{"compound": "CaLaAl3O7", "space_group": "#35", "method": "DFT-r2SCAN", "hull distance [meV per atom]": 13, "cohesive energy [eV per atom]": 6.49, "D_calc [g/cm3]": 3.94}
{"compound": "Pb2PdBr6", "space_group": "#14", "method": "r²SCAN+rVV10", "NN Pd–Br separation [Å]": 2.46, "NN Pb–Br separation [Å]": 2.97}
{"compound": "SrPt3Bi3", "space_group": "#176", "method": "r²SCAN+rVV10", "density of states at the Fermi level [per eV per atom]": 0.71}
{"compound": "Ti2NbPd8", "space_group": "#12", "method": "DFT-r2SCAN", "formation energy [eV per atom]": -0.54}
{"compound": "CoAu5Zn6", "space_group": "#12", "method": "DFT-r2SCAN", "density of states at the Fermi level [per eV per atom]": 0.21}
{"compound": "ordered Cs0.5Rb0.5H", "space_group": "#123", "method": "DFT-HSE06", "calculated energy gap [eV]": 3.05}
{"compound": "FePd4Cu4", "space_group": "I4/mmm", "method": "DFT-r2SCAN", "Re εr at 633 nm wavelength": -12, "imaginary dielectric function ε2(633 nm)": 23}
{"compound": "Ba2CuIrO6", "space_group": "#139", "method": "DFT-r2SCAN", "cell volume per atom [Å³ per atom]": 13.3}
{"compound": "ordered Ba0.5Ca0.5GaAl", "space_group": "#164", "method": "DFT-r2SCAN", "σ_abs/V for a small spherical nanoparticle in water at λ = 400–700 nm [μm²/μm³]": 16, "σ_abs/V for a small spherical nanoparticle in water at λ = 700–1350 nm [μm²/μm³]": 7.9}
{"compound": "CsAgBiBr5", "space_group": "#15", "method": "r²SCAN+rVV10", "5p-projected electron count per Cs site in the occupied bands": 6.0, "occupied Cs 5p band centre relative to the VBM [eV]": -6.93, "4d-projected electron count per Ag site in the occupied bands": 9.9, "occupied Ag 4d band centre relative to the VBM [eV]": -1.91, "6s-projected electron count per Bi site in the occupied bands": 2.0, "occupied Bi 6s band centre relative to the VBM [eV]": -9.77}
{"compound": "Mn2Ru", "space_group": "#227", "method": "DFT-r2SCAN", "interband part of Im ε(ω) at a photon energy of 0.5 eV": 95, "interband part of Im ε(ω) at a photon energy of 0.75 eV": 56, "interband part of Im ε(ω) at a photon energy of 1 eV": 45, "interband part of Im ε(ω) at a photon energy of 1.25 eV": 40, "interband part of Im ε(ω) at a photon energy of 1.5 eV": 34, "interband part of Im ε(ω) at a photon energy of 2 eV": 34}
{"compound": "Ba4Pd2O", "space_group": "#139", "method": "DFT-r2SCAN", "resistivity–mean free path product along the worst axis [×10⁻¹⁶ Ω m²]": 41.2}
{"compound": "Ba2MgAg2", "space_group": "#127", "method": "DFT-r2SCAN", "interband part of Im ε(ω) at a photon energy of 0.5 eV": 71, "interband part of Im ε(ω) at a photon energy of 0.75 eV": 43, "interband part of Im ε(ω) at a photon energy of 1 eV": 23, "interband part of Im ε(ω) at a photon energy of 1.25 eV": 21, "interband part of Im ε(ω) at a photon energy of 1.5 eV": 17, "interband part of Im ε(ω) at a photon energy of 2 eV": 7.5}
{"compound": "La7PS5", "space_group": "Cmcm", "method": "r²SCAN+rVV10", "plasma frequency [eV]": 2.44, "root-mean-square Fermi velocity [×10⁵ m/s]": 3.51, "ρ·λ [×10⁻¹⁶ Ω m²]": 31.2, "minimum plasma frequency [eV]": 1.84, "max. plasma freq. [eV]": 2.95, "ρ0λ along the best axis [×10⁻¹⁶ Ω m²]": 24.0}
{"compound": "Rh3Bi2S2", "space_group": "C2/m", "method": "DFT-r2SCAN", "avg. Bader charge (Rh) [e]": -0.11, "avg. Bader charge (Bi) [e]": 0.71, "avg. Bader charge (S) [e]": -0.54}
{"compound": "BaAl2Se2S2", "space_group": "#66", "method": "r²SCAN+rVV10", "calculated energy gap [eV]": 3.64}